## Ga2Lu2P2SbAs (space group #3)
r²SCAN results
mean Lu-site bond distance (CN = 4): 2.813 Å